DFT results

r²SCAN+rVV10 run on triclinic C14H16CuN8O10 [P-1] finished: occupation n_2p per N atom = 3.5, VBM-referenced center of mass of the occupied N 2p partial DOS = -5.34 eV, occupation n_1s per H atom = 0.5, VBM-referenced center of mass of the occupied H 1s partial DOS = -7.61 eV
r²SCAN shifted to the HSE06 gap+SOC run on tetragonal PoF4 [I4_1/amd] finished: refractive index in the long-wavelength limit = 1.85, electronic part of the relative permittivity (ε_el) = 3.41, index of refraction n for 589 nm light = 1.89, double refraction at long wavelengths = 0.046, Δn at 589 nm = 0.053, V_d = 24